DFT results

Formula & Symmetry & System & Functional & Remark & Result \\
\hline
amorphous SiO$_2$ surface at a coverage of 4.1 OH per nm² & - & O atom (in a molecule with no bond to the surface; bonded to C; accepting an H bond from O) of intact adsorbed EtCOOH, coverage 0.69 × 10¹⁴ cm⁻² & r²SCAN+rVV10 & one small patch, and a learned potential made the glass; the surface is metastable, as it has a lower form & d(O–C) 1.22 angstrom; H···A distance as acceptor A in O–H···A 1.72 angstrom; height relative to the topmost heavy atom of the surface before adsorption -0.5 angstrom \\
gaseous GaHEt2⁺ & - & doublet, cation of: diethylhydridogallium & ωB97X-D3(BJ) & - & lowest Hirshfeld spin population on one ethyl ligand 0.07; highest Hirshfeld spin population on one ethyl ligand 0.73 \\
gaseous ZrCl3(OAc) & - & name: (acetato)trichlorozirconium & binary-encounter-Bethe (BEB) theory on Hartree-Fock orbitals with an ωB97M-V threshold & not checked against measurements; Hartree-Fock's electronic state may differ from DFT's & total ionisation cross section σ$_{ion}$ for 100 eV electrons 18.2 Å²; total ionisation cross section σ$_{ion}$ for 200 eV electrons 14.8 Å²; total ionisation cross section σ$_{ion}$ for 500 eV electrons 8.83 Å²; total ionisation cross section σ$_{ion}$ for 1000 eV electrons 5.39 Å² \\
Hf$_{0.5}$Zr$_{0.5}$O$_2$:Ge (Pca2₁, Ge on 6.25% of cation sites) & - & (111) thin film, in-plane biaxial strain +1%, one Hf$_{15}$Zr$_{15}$Ge$_2$O$_{64}$ quasirandom supercell, homogeneous ferroelectric switching along the Pbcm path in which O²⁻ penetrates the cation planes & GGA-PBEsol & the same calculation in r2SCAN+rVV10 missed its lab check; real films switch at far lower fields & intrinsic coercive field from max. dE/dP along the path, forward switching 17.3 MV/cm; intrinsic coercive field from the maximum slope of the switching path, backward 19.3 MV/cm \\
Al$_3$O$_3$N (amorphous) & - & reaction Al-O + H2O → Al-OH + H-O of one molecule with one Al-O bond, at one 1.85 Å bond picked for a low transition state, with the attacked Al bonded to 4 O and 1 N, and the leaving O to 3 Al at angles of 132° and 139° to the bond, in the product & r²SCAN+rVV10 & a learned potential made the glass; other bonds change too & distance between the attacked Al and the leaving O 2.43 angstrom; interatomic distance from the attacked Al center to the O of the reacting molecule 2.01 angstrom; distance between the O of the molecule and the transferred H 3.25 angstrom; internuclear distance r from the migrating H to the leaving-group O 0.99 angstrom \\
Al(CH$_3$)$_2$F(ads) → Al(CH$_3$)$_2$(ads) + F(ads) on the Rh(111) surface & - & - & harmonic transition-state theory on RPBE//rev-vdW-DF2 & - & log10(k$_1$/s⁻¹), forward step, T = 200 °C -0.8; log10(k$_1$/s⁻¹), forward step, T = 300 °C 1.6; log10(k$_1$/s⁻¹), forward step, T = 400 °C 3.4; log10 of the reverse rate coefficient in s⁻¹ per surface site at 300 °C, for unit coverages of the reacting species 12.0; log10 of the reactive sticking coefficient at 300 °C -10.2 \\
(2×1)-reconstructed Si(100) carrying one H on every dimer atom & - & etch step (*Si)2(*SiH)SiH + HF(g) + H2O(g) → (*Si)(*SiH)SiHF + *SiH + H2O(g) (HF breaking the Si-Si back bond, with H2O as the proton's relay), 1.18 nm^2 surface supercell & RPBE//r²SCAN+rVV10 & r2SCAN+rVV10 missed its lab check on barriers & activation energy from the adsorbed state 1.62 eV; TS energy relative to separated reactants 1.57 eV; barrier for the reverse step, starting from the adsorbed products 1.56 eV \\
Ba1 Ge2 Li2 Mg2 & No. 166 & r2SCAN-optimized geometry & r²SCAN + Boltzmann transport with a constant mean free path & not checked against measurements; its Fermi surface is small, so slight doping could change this greatly & orbital contribution to the transverse MR ratio (3-axis avg., B·λ = 100 T·nm) 5.3 %; orbital contribution to the transverse MR ratio (3-axis avg., B·λ = 1000 T·nm) 220 %; longitudinal orbital magnetoresistance Δρ/ρ at Bℓ = 100 T nm, averaged over three axes 1.8 %; longitudinal orbital magnetoresistance Δρ/ρ at Bℓ = 1000 T nm, averaged over three axes 30 % \\
ZrO$_2$:Ge (Pca2₁, Ge on 6.25% of cation sites) & - & (001) thin film, in-plane biaxial strain +1%, one Zr$_{30}$Ge$_2$O$_{64}$ quasirandom supercell, homogeneous ferroelectric switching along the Pbcm path in which O²⁻ penetrates the cation planes & r²SCAN+rVV10 & this method missed its lab check; real films switch at far lower fields & intrinsic coercive field from max. dE/dP along the path, forward switching 18.1 MV/cm; intrinsic coercive field from the maximum slope of the switching path, backward 18.1 MV/cm \\
slab model of the tetragonal ZrO$_2$ (101) surface (P42/nmc, free-standing, 2 cation layers) & - & indexing cell 3.6 Å × 3.6 Å × 5.2 Å, H$_2$O uptake of 4 per 45 Å² per side & HSE06 on r²SCAN+rVV10 geometries & not checked against measurements; sensitive to the arrangement of H & absolute value of the vacuum-level discontinuity across the film 0.00 eV; ionisation energy minus that of the adsorbate-free film (taken from the bulk valence band edge, mean of both sides) -1.58 eV \\
single magnesium adatom on suspended monolayer InSe without defects & - & - & HSE06+rVV10 on r²SCAN+rVV10 geometries & the same calculation in r2SCAN+rVV10 missed its lab check & adsorption energy at the most stable site, relative to the isolated atom (positive = bound) 0.75 eV \\
interstitial F atom at the (211) twin interface of MoSi$_2$ (C11b) & - & area per solute atom of 0.85 nm² & r²SCAN & not checked against measurements & change in ideal work of separation per segregant atom, Rice-Wang thermodynamic model, segregant remaining at its as-fractured site (negative if embrittling) -3.64 eV; solute-induced change in work of separation, without solute migration to a more stable surface site -0.68 J m⁻²; E$_{FS}$^seg (interstitial site in bulk MoSi$_2$, solute unmoved by the cleavage, negative = binding) -6.71 eV \\
F on O's site in a stack of orthorhombic Hf0.5Zr0.5O2 between W(001) electrodes with 6.0 more O per nm² & - & 8.9 Å from the electrode's outer plane at interface 2, in the orthorhombic Hf0.5Zr0.5O2, at a site bonded to 2 Hf + 1 Zr, 7.5×10¹³ per cm² & r²SCAN & one site in one model; not checked against measurements & E$_f$(E$_F$,electrode) relative to molecular F$_2$ and molecular O$_2$ -0.12 eV \\
beta-Ga2O3 & C2/m & Si on Ga's site next to a vacancy of Ga, charge -1, spin 1/2, on the Ga site with 4 O at a mean 1.84 Å and the Ga site with 4 O at a mean 1.84 Å, about Cs symmetry, nucleus: Ga with 4 O at 1.83 to 1.87 Å, 4.14 Å from the atom with the most spin, mean of 2 alike & HSE06 & this charge is never the stable one; the isotropic part lacks core polarization & ⁶⁹Ga isotropic hyperfine coupling -5.54 MHz; ⁶⁹Ga anisotropic hyperfine parameter b (A∥ = a + 2b) 0.73 MHz \\
the aqueous reaction H3PO4 + Hf(OH)3(OAl(OH)2(H2O)) → P(O)(OH)2(OHf(OH)3) + Al(OH)3(H2O) & - & undissociated molecules at 1 mol/L in pure water, no explicit solvent & DLPNO-CCSD(T)/CBS//B3LYP-D4 plus ωB97M-V/SMD solvation & checked against only a few measurements & free-energy change ΔG from reactants to products at 25 °C -10.8 kJ/mol \\
wurtzite AlN alloyed with Mg and Ta at 16.7% and 8.33% of the cation sites, respectively & - & (0001) layer biaxially strained by +1%, one quasi-random Al$_{36}$Mg$_8$Ta$_4$N$_{48}$ structure, one polar domain & r²SCAN & not checked against measurements & elastic tensor component C$_{11}$ 324 GPa; elastic tensor component C$_{12}$ 120 GPa; elastic tensor component C$_{13}$ 109 GPa; elastic tensor component C$_{33}$ 257 GPa; elastic tensor component C$_{44}$ 109 GPa \\
first transition state in the aqueous cleavage of the Si-O bond of Si(OSiH3)F2-OSiH3 (a cluster model of SiO2) by F⁻ with NH4⁺ & - & 3 further explicit waters, etchant at 1 mol/L, its parts already together, associative path; at this point: Si-F forms & B3LYP-D4/C-PCM & - & Si–O(leaving group) distance 1.611 angstrom; imaginary-mode frequency ν$_i$ (magnitude) 167 cm^-1; length of the forming Si–F bond 2.297 angstrom; angle between the forming bond and the leaving-group bond 82 deg \\
In-Ga-Zn oxide (amorphous, 3:2:1 metal atomic ratio) & - & O atom (bonded to 2 In and 1 Ga; 2.14 Å from the defect) at an O vacancy (charge 0; the missing O was bonded to 3 In and 1 Ga; nearest metals Ga at 1.4 Å, In at 1.8 Å, In at 2.3 Å, In at 2.9 Å and Ga at 3.7 Å) & r²SCAN & not checked against measurements; a learned potential made the glass; the structure isn't a minimum in HSE06; with the core hole its sign may differ & initial-state O 1s core-level shift (CLS) from the mean O binding energy in the defect-free film 0.24 eV; defect-induced initial-state shift in the O 1s binding energy of the same atom 0.11 eV \\
wurtzite Al0.75Sc0.25N with Ga on 16.7% of the cation sites & - & (0001) film at +1% biaxial strain, one quasi-random Al28Sc12Ga8N48 cell, uniform polarization reversal through the layered hexagonal structure & r²SCAN+rVV10 & - & switched charge density along c divided by two (P$_s$) 113.3 μC/cm²; mean anion displacement between the two polarization states, relative to the cations 1.073 angstrom; average dynamical charge per anion along the switching path -3.04 e \\
clean (001)-oriented C54 TiSi$_2$ surface & - & surface Si atom (bonded to 2 Si and 3 Ti, and to N of the adsorbate; 0.1 Å above the adsorbate-free surface's top heavy atom) beside intact adsorbed NH2, coverage 0.64 × 10¹⁴ cm⁻² & PBEsol ΔSCF on r²SCAN+rVV10 geometries & its lab check passed, but had no case like this; the thin slab distorts; the surface is metastable, as it has a lower form & Fermi-referenced Si 2p3/2 XPS binding energy calibrated to a single measured peak 99.89 eV; XPS chemical shift of Si 2p3/2 from the substrate component 0.73 eV \\
ligand-exchange intermediate for IrCl(CO)$_3$(g) + BH$_3$(g) → IrH(CO)$_3$(g) + BH$_2$Cl(g) & - & singlet state, old and new bonds both present & PW6B95-D3(BJ)//ωB97X-D3(BJ) & not checked against measurements & H$_{rel}$ (298 K, separated reactants as zero) -83.9 kJ/mol \\
low-density amorphous InGaZnO$_4$ (4.75 g/cm³) & - & O atom (neighbours Ga at 1.87 Å (which has 4 O), In at 2.09 Å (5 O), In at 2.21 Å (5 O), In at 2.54 Å (4 O); 2.4 Å from the defect) at an O vacancy (charge 0; the missing O was bonded to 2 In and 1 Ga; nearest metals Ga at 1.9 Å, In at 1.9 Å, In at 2.4 Å, Zn at 3.3 Å and Zn at 3.4 Å) & r²SCAN & such values missed their lab check; a learned potential made the glass; the structure isn't a minimum in HSE06 & ¹⁷O QCC (C_Q) 3.66 MHz; quadrupole asymmetry parameter η 0.30 \\
O$_2$* dissociation to 2 O* on Cp/Ru(0001) at 1.9 Cp/nm² & - & cell cross-section 1.59 nm^2 & optB88-vdW//rev-vdW-DF2 & the same calculation in rev-vdW-DF2 missed its lab check on clean surfaces' barriers; the saddle is mainly another motion than the bond's breaking & E$_{TS}$ − E(separately adsorbed products) 3.77 eV \\
monoclinic hafnia & - & Be$_\text{Hf}$ defect, total magnetic moment 0 μB for q = 0 and 1 μB for q = -1, metastable configuration at q = -1 & HSE06 & it has rearranged away from the named sites; the same atoms are lower as another defect; one charge is never the lowest (negative U) & offset ΔQ of the potential energy curve minima for charge states 0 and -1 6.11 amu^½ Å; peak atomic displacement for the 0/-1 charge-state pair 0.89 angstrom \\
in-plane S divacancy in free-standing puckered monolayer GeS & - & - & HSE06 & such values missed their lab check & (+1/+2) defect level above the top of the valence band -0.23 eV; (+1/+2) defect level below the bottom of the conduction band 2.68 eV; Fermi-level position of the +2/+1 charge-state transition, with the vacuum level as zero -5.82 eV \\
SiO$_2$ over Si$_3$N$_4$ & - & Si atom (bonded to 4 N at 1.66 to 1.74 Å; 3.1 Å from the defect's centre; 6.8 Å into the amorphous Si3N4 from the interface) at an N vacancy (charge -3; 4.6 Å into the amorphous Si3N4 from the interface) in a stack & HSE06 ΔSCF & atoms' shifts narrowly missed their lab check; one small model of the interface; atoms move off their sites; the frozen core made Si's shifts 12% too large in test molecules & Si 2p BE shift (reference: mean peak position inside the amorphous Si$_3$N$_4$, defect absent) -2.50 eV \\
restructured bare (0001)-oriented beta-Si$_3$N$_4$ surface after exchanging 1.3 × 10¹⁴ N atoms/cm² for 3 F apiece & - & removal of one surface atom as SiF4(g), 1.50 nm^2 surface supercell & RPBE//r²SCAN+rVV10 & not checked against measurements; a rebuilt layer, which a real surface needn't reach; an upper bound & energy cost of removal at the easiest site found, with any ligands abstracted from the surface 8.39 eV \\
ordered Hf$_{0.5}$Zr$_{0.5}$O$_2$ & No. 7 & C$_\text{O}$–v$_\text{O}$ pair, polar orthorhombic phase, Hf and Zr in alternate (001) planes, charge -1, spin 1/2, on the O site with 1 Hf and 2 Zr at a mean 2.11 Å and the O site with 2 Hf and 2 Zr at a mean 2.19 Å, about C1 symmetry, nucleus: Hf with 5 O at 2.08 to 2.21 Å and 1 C at 2.12 Å, 3.93 Å from the atom with the most spin & HSE06 & this charge is never the stable one; the isotropic part lacks core polarization & ¹⁷⁷Hf isotropic hyperfine parameter a$_{iso}$ 23.6 MHz; b(¹⁷⁷Hf) in A∥ = a + 2b 5.59 MHz \\
surface reaction cyclo[C(CH$_2$CH$_3$)(SiI$_2$)CHCHCHCH](ads) → cyclo[C(CH$_2$CH$_3$)(SiI)CHCHCHCH](ads) + I(ads) on NiSi(111) with mixed Ni/Si termination & - & - & harmonic transition-state theory on optB88-vdW//rev-vdW-DF2 & the same calculation in rev-vdW-DF2 missed its lab check on barriers & log10(k$_1$/s⁻¹), forward step, T = 200 °C 12.5; log10(k$_1$/s⁻¹), forward step, T = 300 °C 12.7; log10(k$_1$/s⁻¹), forward step, T = 400 °C 12.9; log10 of the reverse rate coefficient in s⁻¹ per surface site at 300 °C, for unit coverages of the reacting species 8.6 \\
gaseous B(SiH3)2 & - & name: bis(silyl)boron & r²SCAN-D4//ωB97X-D3(BJ) & not checked against measurements & ionisation energy (vertical) 7.65 eV; adiabatic ionisation energy 7.44 eV; E(neutral) − E(anion) with both at the neutral equilibrium geometry 1.40 eV; EA_adiab 1.79 eV; negative-ion vertical detachment energy 2.01 eV \\
isolated neutral Mo–Re diatomic system & - & lowest-energy electronic solution found, head-on encounter, energy as E$_{CM}$ & scalar-relativistic ωB97M-V & not checked against measurements; lacks spin-orbit coupling, which matters here & r$_{min}$ at 1 eV 1.738 angstrom; r$_{min}$ at 3 eV 1.663 angstrom; r$_{min}$ at 10 eV 1.529 angstrom; r$_{min}$ at 30 eV 1.366 angstrom; r$_{min}$ at 100 eV 1.151 angstrom \\
single-atom Ti adsorbate on the Se face of unsupported Janus 2H WSSe monolayer & - & - & r²SCAN+rVV10 & such values missed their lab check & (+1/+2) defect level above the top of the valence band -0.30 eV; (+1/+2) defect level below the bottom of the conduction band 2.16 eV; Fermi-level position of the +2/+1 charge-state transition, with the vacuum level as zero -5.97 eV \\